With PBEsol, we obtain for SnGe₃ [P4̄m2, #115] a V/N of 25.7 A^3/atom.

Calculations on TiPtAl [P6₃/mmc, #194] ([112̄0] axis strained uniaxially by -1.2%) with PBEsol yield a V/N of 15.0 A^3/atom.

With PBEsol, we obtain for YZrCd₂ [P4/mmm, #123] a V/N of 22.8 A^3/atom.

Calculations on NaRa₂O₆Br [Fm3̄m, #225] with HSE06 yield a V/N of 14.5 A^3/atom.

Calculations on NiPd₅ [P6̄2m, #189] with HSE06 yield a V/N of 14.6 A^3/atom.

Calculations on SnGe₅ [Imm2, #44] with r2SCAN yield a V/N of 24.7 A^3/atom.

With SevenNet-l3i5 (machine-learned potential), we obtain for FeIrNi [I4mm, #107] (remark: doubtful: it relaxed to a cell whose proportions differ from the given one's by over 8%) a V/N of 12.1 A^3/atom.

Calculations on Si₆GeC₅ [P31m, #157] with mBEEF yield a V/N of 11.6 A^3/atom.

With Stillinger-Weber (force field), we obtain for CdHgTe2 [R3m] a V/N of 33.8 A^3/atom.

With GAM, we obtain for ScZr2N3 [C2/m] a V/N of 12.1 A^3/atom.

With r2SCAN, we obtain for Cd₄ZnGa [P4/mmm, #123] (remark: doubtful: two programs disagree under PBEsol) a V/N of 20.0 A^3/atom.

Calculations on GeSe₂ [P3₁21, #152] with PBEsol yield a V/N of 26.1 A^3/atom.